First-principles data

orthorhombic LaYCo2 [Amm2, no. 38] was studied in optPBE-vdW, where its near-Fermi-level density of states (DOS, window half-width ≈ 0.4 eV) equals 1.153 states/eV per atom.